First-principles data

PBEsol predicts that RbKCl4 (P-1) (remark: doubtful) has a mean electron mass of 1.28 electron masses. r2SCAN predicts that Ti(Hf) in hafnium palladium silicide Hf2PdSi2 (P4/mbm, No. 127) (1 out of 12) has a density of states within about 0.4 eV of the Fermi level of 0.329 states/eV per atom. LDA gives Ca2Pd4Ga3Si (P-4m2) a density of states within about 0.4 eV of the Fermi level of 0.432 states/eV per atom. LDA predicts that Ti4In9Hg intermetallic (Pm, No. 6) (distant pair) (remark: doubtful: the average over energy may be far from the value at the Fermi level itself, and can even change the other way) has a density of states within about 0.4 eV of the Fermi level of 0.732 states/eV per atom. rev-vdW-DF2 predicts that the (100) surface of ZrPd2Cu intermetallic (Pmmn, No. 59) (9.1 Å slab) (remark: doubtful: it includes the strain energy of another functional's geometry) has a surface energy of 1.8 J/m². r2SCAN gives Sb(Ge) in manganese gallium germanide MnGaGe (P4/nmm, No. 129) (1 out of 8) a substitution energy of 0.3 eV. r²SCAN+rVV10 gives the (11-20) surface of platinum silver boride Pt2AgB (R3m, No. 160) (9.1 Å slab) a work function of 4.9 eV. PET-OMat-S (machine-learned potential) gives a neutral Mo-on-W antisite (next to 4 Mo and 4 W) in W3Mo (P4/mmm) (32-atom cell, W-rich) a defect formation energy of 0.0 eV. HSE03 predicts that the (010) surface of AuAlS2 (P2/c) (10.6 Å film) (remark: doubtful: it includes the strain energy of another functional's geometry) has a surface energy of 0.1 J/m². HISS predicts that a neutral Ti-on-Sn antisite in Zr2TiSn (P4/mmm) (32-atom cell) has a density of states within about 0.4 eV of the Fermi level of 0.807 states/eV per atom. PBEsol predicts that the (100) surface of VW intermetallic (Cmmm, No. 65) (7.7 Å slab) has a surface energy of 3.8 J/m². PBEsol gives La8SiGeP4Se2 (P-1) a mean distance from Si to its 6 nearest neighbours of 2.993 Å. HSE06 gives Zn(Si)⁰ in BaZn2GeSi (I4mm, No. 107) (25-atom supercell) a density of states within about 0.4 eV of the Fermi level of 0.181 states/eV per atom. BLYP gives the lanthanum antimonide La2Sb (P4/nmm, No. 129) a density of states within about 0.2 eV of the Fermi level of 1.252 states/eV per atom. HSE06 gives Ga5P4Sb (I-4) a calculated band gap of 2.0 eV. r2SCAN predicts that Y(Ba) in barium gold tin antimonide Ba2Au3SnSb4 (C222, No. 21) (1 out of 6) has a mean distance from the doped site to its 18 nearest neighbours of 3.839 Å and a change in volume per atom of 0.371 %. In experiments on bulk PbO2 (β, P42/mnm), the optical gap is 1.7 eV. optB88-vdW predicts that the (110) surface of beta-lead dioxide (3.5 Å slab) has a calculated band gap of 0.0 eV. optB88-vdW gives P(S) (site 1 of 2) in ordered AgAlS1.5Se0.5 (C2, No. 5) (1 out of 12) a net spin moment of the cell of 1 μB and a largest spin moment on one atom of 0.422 μB. r²SCAN+rVV10 predicts that a neutral Os-on-Fe antisite in double perovskite Ca2FeOsO6 (P21/c) (40-atom cell, from the pure elements) (remark: doubtful) has a defect formation energy of 2.0 eV. PBEsol predicts that the yttrium molybdenum nitride YMoN3 (Cmcm, No. 63) has a shear modulus (Hill average) of 72.33 GPa, a Young's modulus (Hill average) of 187.7 GPa and a Poisson's ratio (Hill average) of 0.297. r2SCAN predicts that the (100) surface of yttrium scandium nitride YSc4N5 (I4/m, No. 87) (7.2 Å slab) has a calculated smallest direct gap of 1.452 eV. r2SCAN gives the (101) surface of Ta5W4Zn intermetallic (P4/mmm, No. 123) (6.3 Å slab) a work function of 4.0 eV. HSE06 gives ordered Hg0.25Mg0.625Cd0.125Te (Pm, No. 6) a hole mass (harmonic mean over directions) of 0.257 m_e. HSE06 gives the (010) surface of manganese hafnium tungsten oxide Mn2HfWO8 (Cmmm, No. 65) (7.0 Å slab) (remark: not the ground state) a net moment of 0.7 μB per atom. r2SCAN predicts that Ag(Ge)⁰ in calcium silver germanide Ca4Ag3Ge (R-3m, No. 166) (32-site supercell, all Δμ = 0 relative to the elemental phases) has a defect formation energy of 1.1 eV. PBEsol+DMFT predicts that Rh2Co8Pt intermetallic (C2/m, No. 12) has a calculated band gap of 0.0 eV. r2SCAN predicts that the (110) surface of TaIrZn2 intermetallic (F-43m, No. 216) (10.9 Å slab) has a work function of 4.7 eV. HSE06 predicts that the (001) surface of dihafnium nitride (Hf2N) (Pnnm, No. 58) (8.0 Å slab) has a density of states within about 0.2 eV of the Fermi level of 0.515 states/eV per atom. optB88-vdW predicts that a neutral Li interstitial in RbO8 (P4/mmm) (36-atom cell) has a density of states within about 0.4 eV of the Fermi level of 0.487 states/eV per atom. PBEsol gives the (010) surface of RuCo2Ni2Al5 intermetallic (Amm2, No. 38) (4.0 Å slab) a net moment of 0.2 μB per atom. BEEF-vdW predicts that Cl(S) (site 2 of 2) in In5GaSe4S2 (P3m1, No. 156) (1 out of 6) (remark: doubtful) has a net spin moment of the cell of 0.374 μB and a largest spin moment on one atom of 0.027 μB. r2SCAN predicts that Va(Rh)⁰ in RhCo6Pt intermetallic (P4/mmm, No. 123) (32-atom supercell) has a mean outward shift of the defect site's first shell of neighbours of -0.059 Å and a largest shift of a host atom of 0.062 Å.